{"compound": "Ge(001)-(2×1):H", "system": "reaction H* + H* → H2(g) (recombinative desorption) at neighbouring atoms of two dimers in one row (Ge-H and Ge-H), cell cross-section 2.56 nm² parallel to the surface", "method": "rev-vdW-DF2//r2SCAN+rVV10", "remark": "r2SCAN+rVV10 missed its lab check on barriers", "activation energy [eV]": 1.33, "ΔE‡_rev (adsorbed products) [eV]": 0.03}
{"compound": "bare TiN(100)", "system": "reaction PhCOOH → C7H5O2* + H* (by O-H scission, with the H going to the surface's N; PhCOOH = benzoic acid), 1.16 nm² cell", "method": "optB88-vdW//r2SCAN+rVV10", "remark": "r2SCAN+rVV10 missed its lab check on barriers; a structure isn't fully relaxed; the path was followed in a higher electronic state", "transition-state energy relative to the adsorbed state [eV]": 0.25, "TS energy relative to separated reactants [eV]": -1.41}
{"compound": "H-Si(100) surface (2×1, 1 H on each dimer atom)", "system": "etch step (*Si)2(*SiH)Si(OH) + H2O(g) → (*Si)(*SiH)Si(OH)2 + *SiH (H2O breaking the Si-Si back bond), computational cell spanning 1.18 nm² in the surface plane", "method": "r2SCAN+rVV10", "remark": "this method missed its lab check on barriers", "ΔE‡ relative to the adsorbed reactants [eV]": 1.61, "barrier height relative to the separated reactants [eV]": 1.10, "ΔE‡_rev [eV]": 1.47}
{"compound": "dried amorphous SiO₂ surface exposing strained Si sites (free OH density 1.4 nm⁻²)", "system": "reaction Ge2H6 → Ge2H5* + H* (with the H going to the surface's O, opening one of the surface's Si-O bonds), cell footprint 1.45 nm²", "method": "HSE06-D3(BJ)//r2SCAN+rVV10", "remark": "r2SCAN+rVV10 missed its lab check on barriers; one patch of a glass that a learned potential made; the slab has a lower form", "transition-state energy relative to the adsorbed state [eV]": 1.39, "TS energy relative to separated reactants [eV]": 0.70}
{"compound": "2×1-reconstructed Si(001), otherwise H-terminated", "system": "reaction H* + Cl* → HCl(g) (recombinative desorption) at neighbouring atoms of two dimers in one row (Si-H and Ge-Cl), cell cross-section 2.36 nm² parallel to the surface", "method": "RPBE//r2SCAN+rVV10", "remark": "r2SCAN+rVV10 missed its lab check on barriers; a lower path may exist; the saddle may be that of another motion", "activation energy [eV]": 2.37, "ΔE‡_rev (adsorbed products) [eV]": 0.00, "maximum uphill energy along the full pathway through desorption, from any state to any later one [eV]": 2.37}
{"compound": "otherwise H-covered Si(001)-2×1, with one Sb atom just under the site", "system": "reaction Ge2H6(g) → GeH3* + GeH3* (dissociative adsorption) at the two atoms of one dimer (bare Si and bare Si), 2.36 nm² cell", "method": "RPBE//r2SCAN+rVV10", "remark": "r2SCAN+rVV10 missed its lab check on barriers", "forward reaction barrier from the adsorbed state [eV]": 0.60, "transition state energy with respect to the isolated reactants [eV]": 0.96, "backward reaction barrier [eV]": 1.93, "overall reaction barrier, maximum energy rise from any state to a subsequent state [eV]": 0.96}
{"compound": "clean AlAs(110)", "system": "reaction Sn (adatom) + Al (top layer) → Sn (top layer) + Al (adatom) (an adatom's exchange into the top layer), 1.36 nm² cell", "method": "HSE06-D3(BJ)//r2SCAN+rVV10", "remark": "not checked against measurements; a structure isn't fully relaxed", "activation energy [eV]": 1.61, "backward reaction barrier [eV]": 1.00}
{"compound": "non-crystalline HfO₂ with 6.7 surface OH groups per square nanometer", "system": "reaction C6H6N* + H2 → aniline + H* at a full inhibitor layer of aniline (bound by aniline + OH* → C6H6N* + H2O; 4.2 per nm²), cell footprint 1.19 nm²", "method": "r2SCAN+rVV10", "remark": "this method missed its lab check on layers' densities and losses; a lower path may exist; one patch of a glass that a learned potential made", "transition-state energy relative to the adsorbed state [eV]": 1.05, "TS energy relative to separated reactants [eV]": 0.98}
{"compound": "clean Si(001)-2×1, with one C atom in the nearest like top site that isn't bonded to the site", "system": "reaction Si2H6(g) → Si2H5* + H* (dissociative adsorption) at the two atoms of one dimer (bare Si and bare Si), 2.36 nm² cell", "method": "HSE06-D3(BJ)//r2SCAN+rVV10", "remark": "r2SCAN+rVV10 missed its lab check on barriers", "forward reaction barrier from the adsorbed state [eV]": 0.21, "transition state energy with respect to the isolated reactants [eV]": -0.58, "backward reaction barrier [eV]": 2.05, "overall reaction barrier, maximum energy rise from any state to a subsequent state [eV]": 0.21}
{"compound": "GaAs(110), with one OH on each top Ga and one H on each top As", "system": "reaction O-H* + Hf(NMe2)4 → O-Hf(NMe2)3* + HNMe2 (first ligand exchange), 1.35 nm² cell", "method": "RPBE//r2SCAN+rVV10", "remark": "r2SCAN+rVV10 missed its lab check on barriers; a barrierless path may exist; a lower path may exist", "forward reaction barrier from the adsorbed state [eV]": 0.04, "transition state energy with respect to the isolated reactants [eV]": 0.88, "ΔE‡_rev (adsorbed products) [eV]": 0.78, "maximum uphill energy along the full pathway through desorption, from any state to any later one [eV]": 0.88}
{"compound": "amorphous Si₃N₄ functionalized with fluorine at 4.3 atoms/nm² and NH at 4.3 groups/nm²", "system": "reaction RuO4 → RuO4* (with its Ru=O added across a bond of the surface's Si, which opens), cell footprint 1.16 nm²", "method": "optB88-vdW//r2SCAN+rVV10", "remark": "r2SCAN+rVV10 missed its lab check on barriers; its edge-sharing tetrahedra may be unusually reactive; one patch of a glass that a learned potential made; the slab has a lower form", "transition-state energy relative to the adsorbed state [eV]": 0.99, "TS energy relative to separated reactants [eV]": 0.37}
{"compound": "non-crystalline Al₂O₃ with 7.2 surface OH groups per square nanometer", "system": "reaction FC6H4NH2 → C6H5FN* + H* (by N-H scission), cell footprint 1.11 nm²", "method": "optB88-vdW//r2SCAN+rVV10", "remark": "r2SCAN+rVV10 missed its lab check on barriers; one patch of a glass that a learned potential made; the slab has a lower form", "transition-state energy relative to the adsorbed state [eV]": 1.18, "TS energy relative to separated reactants [eV]": -0.33}
{"compound": "hydrogenated amorphous silicon carbonitride (a-SiCN:H, 21 at.% H, Si₄₆N₃₂C₂₆H₂₈ cell)", "system": "reaction Si-H + NH3 → Si-NH2 + H2 of one molecule with one Si-H bond, at the bond giving the lowest saddle point located", "method": "rev-vdW-DF2 on r2SCAN+rVV10 geometries", "remark": "barely checked against measurements; the glass is a bond-switching model; this glass's gap and easiest reactions may be those of defects; probably about 0.2 eV too low, to judge by coupled cluster on molecules", "activation energy relative to the molecule's lowest-energy state next to the bond [eV]": 1.05}
{"compound": "amorphous WO3 with 4.1 OH per nm² (a model of tungsten's native oxide)", "system": "reaction Ru(tmm)(CO)3 → Ru(tmm)(CO)2* + CO (Ru(tmm)(CO)3 = tricarbonyl(trimethylenemethane)ruthenium), 1.46 nm² cell", "method": "r2SCAN+rVV10", "remark": "this method missed its lab check on barriers; one patch of a glass that a learned potential made", "transition-state energy relative to the adsorbed state [eV]": 1.65, "TS energy relative to separated reactants [eV]": 0.93}
{"compound": "amorphous Si2N2O with 1.7 NH2, 3.4 OH and 3.4 NH per nm²", "system": "reaction N-H* + BCl3 → N-BCl2* + HCl, 1.18 nm² cell", "method": "ωB97M-V//r2SCAN+rVV10", "remark": "r2SCAN+rVV10 missed its lab check on barriers; includes a surface proton's move; its edge-sharing tetrahedra may be unusually reactive; one patch of a glass that a learned potential made; the slab has a lower form", "transition-state energy relative to the adsorbed state [eV]": 0.80}
{"compound": "AlN(0001) with 75% of the surface Al atoms bearing NH₂ and 25% bearing NH₃", "system": "reaction N-H* + Ru(dmbd)(CO)3 → N-Ru(CO)3(dmbd·H)* (Ru(dmbd)(CO)3 = tricarbonyl(2,3-dimethylbutadiene)ruthenium), cell footprint 1.00 nm²", "method": "HSE06-D3(BJ)//r2SCAN+rVV10", "remark": "r2SCAN+rVV10 missed its lab check on barriers; the polar slab has an unscreened field", "transition-state energy relative to the adsorbed state [eV]": 2.74, "TS energy relative to separated reactants [eV]": 2.06}
{"compound": "clean GaN(11-20)", "system": "reaction Si (adatom) + Ga (top layer) → Si (top layer) + Ga (adatom) (an adatom's exchange into the top layer), 1.14 nm² cell", "method": "r2SCAN+rVV10", "remark": "not checked against measurements; its electronic state is in doubt", "activation energy [eV]": 0.90, "backward reaction barrier [eV]": 3.05}
{"compound": "bare (110) face of tungsten", "system": "reaction Mo(C6H6)2 → Mo(C6H6)* + C6H6*, cell footprint 1.13 nm²", "method": "r2SCAN+rVV10", "remark": "this method missed its lab check on barriers; a higher saddle may lie on the way; crowded by its periodic images; the adsorbed molecule has a nearly broken bond", "transition-state energy relative to the adsorbed state [eV]": 1.54}
{"compound": "Ir(111) surface, no adsorbates or surface termination groups", "system": "reaction Co(C5H5)(CO)* → Co(C5H5)* + CO* (further dissociation; following CoCp(CO)2 → Co(C5H5)(CO)* + CO*; the grafted Co is bonded to three Ir of the surface), cell cross-section 1.02 nm² parallel to the surface", "method": "r2SCAN+rVV10", "remark": "not checked against measurements; a structure isn't fully relaxed; other bonds change too; the saddle may be that of another motion", "activation energy relative to the initial point of the path [eV]": 0.13, "backward reaction barrier [eV]": 0.62, "overall reaction barrier, maximum energy rise from any state to a subsequent state [eV]": 0.13}
{"compound": "clean GaN (101̄0) facet", "system": "reaction N2H4(g) → NH2* + NH2* (dissociative adsorption; NH2 goes to the Ga atom and NH2 to the N atom) at two top atoms that surface each other across a trough (bare Ga and bare N), cell cross-section 1.32 nm² parallel to the surface", "method": "RPBE//r2SCAN+rVV10", "remark": "r2SCAN+rVV10 missed its lab check on barriers", "forward reaction barrier from the adsorbed state [eV]": 2.24, "transition state energy with respect to the isolated reactants [eV]": 1.02, "backward reaction barrier [eV]": 1.88}
{"compound": "Ru(0001) with 1.0×10¹⁴ F/cm² on its terrace", "system": "etch step *RuO + *F → RuOF(g) (the Ru is an adatom, and takes F from the terrace), simulation cell with a 1.01 nm² cross-section parallel to the surface", "method": "rev-vdW-DF2//r2SCAN+rVV10", "remark": "not checked against measurements; a higher saddle may lie on the way; the saddle may be that of another motion", "activation energy [eV]": 0.33}
{"compound": "silicon-rich amorphous SiN:H containing 13 at.% hydrogen (modeled as Si₅₂N₅₆H₁₆)", "system": "reaction Si-Si + H2O → Si-OH + H-Si of one molecule with one Si-Si bond, at the bond giving the lowest saddle point located", "method": "PBE0-D3(BJ) on r2SCAN+rVV10 geometries", "remark": "barely checked against measurements; the glass is a bond-switching model; probably about 0.2 eV too low, to judge by coupled cluster on molecules", "activation energy relative to the molecule's lowest-energy state next to the bond [eV]": 0.82}
{"compound": "In₀.₅Ga₀.₅As (110) surface, no adsorbates", "system": "etch step *AsH2 + *AsH → *As + AsH3(g) (AsH3 forming from AsH2 and a neighbouring AsH; once the site has reacted with 3 HF), simulation cell with a 1.46 nm² cross-section parallel to the surface", "method": "HSE06-D3(BJ)//r2SCAN+rVV10", "remark": "not checked against measurements; a higher saddle may lie on the way; the alloy is an ordered stand-in; the initial surface may have a lower form; the saddle covers only a later part of the step", "activation energy [eV]": 0.93}
{"compound": "clean (110) InP", "system": "reaction AsH2C(CH3)3(g) → AsHC(CH3)3* + H* (dissociative adsorption; AsHC(CH3)3 goes to the In atom and H to the P atom) at two top atoms that surface each other across a trough (bare In and bare P), calculated in a cell of 1.47 square nanometers", "method": "RPBE//r2SCAN+rVV10", "remark": "r2SCAN+rVV10 missed its lab check on barriers", "barrier height ΔE‡ referenced to the adsorbed reactant state [eV]": 0.42, "ETS relative to the separated reactants [eV]": 0.30, "ΔE‡_rev [eV]": 0.31}
{"compound": "model of the native oxide film on cobalt, wurtzite CoO(0001) with bridging OH at a surface density of 5.7 nm⁻²", "system": "reaction MoO2Cl2 → MoO2Cl* + Cl* at a full inhibitor layer of acetic acid (bound by AcOH + OH* → C2H3O2* + H2O; 5.7 per nm²), cell footprint 1.40 nm²", "method": "rev-vdW-DF2//r2SCAN+rVV10", "remark": "not checked against measurements; from a constrained structure, not a true saddle; its electronic state is in doubt; this method nearly closes the oxide's gap", "transition-state energy relative to the adsorbed state [eV]": 1.57}
{"compound": "bare WC(0001), ending in W", "system": "reaction Hf(NMe2)4 → C8H23HfN4* + H* (by C-H scission; Hf(NMe2)4 = tetrakis(dimethylamido)hafnium), 0.88 nm² cell", "method": "RPBE//r2SCAN+rVV10", "remark": "r2SCAN+rVV10 missed its lab check on barriers; crowded by its periodic images", "transition-state energy relative to the adsorbed state [eV]": 0.67, "TS energy relative to separated reactants [eV]": 0.45}
{"compound": "hydrogenated amorphous silicon carbonitride (SiCN:H) with 39% H (modelled as Si36N22C28H54)", "system": "reaction Si-H + H2 → Si-H + H2 of one molecule with one Si-H bond, at the bond with the lowest transition state found", "method": "PBE0-D3(BJ) on r2SCAN+rVV10 geometries", "remark": "barely checked against measurements; the glass is a bond-switching model; probably about 0.2 eV too low, to judge by coupled cluster on molecules", "activation energy relative to the molecule's lowest-energy state next to the bond [eV]": 1.55}
{"compound": "borosilicate glass (BSG) with 4 B atoms per 15 Si atoms (Si₃₀B₈O₇₂ cell)", "system": "reaction B-O + HF → B-F + H-O of one molecule with one B-O bond, at the bond giving the lowest saddle point located", "method": "r2SCAN+rVV10", "remark": "barely checked against measurements; the glass is a bond-switching model; probably about 0.2 eV too low, to judge by coupled cluster on molecules", "activation energy relative to the molecule's lowest-energy state next to the bond [eV]": 0.88}
{"compound": "amorphous TiO2 with 4.1 OH per nm², carrying the product of O-H* + MoF6 → O-MoF5* + HF (with that O pulled off the surface in the product's settled form)", "system": "reaction MoOF5* + H2 → MoHF5(OH)*, cell footprint 1.46 nm²", "method": "HSE06-D3(BJ)//r2SCAN+rVV10", "remark": "not checked against measurements; one patch of a glass that a learned potential made; the precursor's own reaction is doubtful; the reference surface relaxed to a lower form", "transition-state energy relative to the adsorbed state [eV]": 2.33, "TS energy relative to separated reactants [eV]": 2.29, "reaction energy before product desorption, relative to the separated reactants, with the surface annealed [eV]": 0.94}
{"compound": "Nb(110) with 7.3×10¹⁴ F/cm² on its terrace", "system": "etch step *NbOF + *F → NbOF2(g) (the Nb is an adatom, and takes F from the terrace), simulation cell with a 1.23 nm² cross-section parallel to the surface", "method": "r2SCAN+rVV10", "remark": "not checked against measurements", "activation energy [eV]": 0.89, "barrier for the reverse step, starting from the adsorbed products [eV]": 0.35}
{"compound": "bare InAs(110) facet", "system": "reaction SiMe3(NMe2) → SiMe3* + NMe2* (dissociative adsorption), cell cross-section 1.57 nm² parallel to the surface", "method": "HSE06-D3(BJ)//r2SCAN+rVV10", "remark": "r2SCAN+rVV10 missed its lab check on barriers", "forward reaction barrier from the adsorbed state [eV]": 1.56, "transition state energy with respect to the isolated reactants [eV]": 0.33, "backward reaction barrier [eV]": 0.92, "overall reaction barrier, maximum energy rise from any state to a subsequent state [eV]": 1.56}
{"compound": "fluorinated wurtzite ZnO(10-10), with 11.9 F per nm²", "system": "ligand transfer F* + Ga(CH3)3 → CH3* + GaF(CH3)2, which hands CH3 to a top Zn atom (originally bonded to 4 F and 1 O), 1.34 nm² cell", "method": "RPBE//r2SCAN+rVV10", "remark": "r2SCAN+rVV10 missed its lab check on barriers; a higher saddle may lie on the way; a lower path may exist; the barrier may be largely the molecule's release from another site; the surface is metastable, as it has a lower form", "intrinsic barrier from the adsorbed state [eV]": 0.23, "TS energy relative to separated reactants [eV]": 0.63, "barrier for the reverse step, starting from the adsorbed products [eV]": 0.45, "effective activation energy Ea,eff (largest uphill climb from any state to a later one, desorption included) [eV]": 0.63}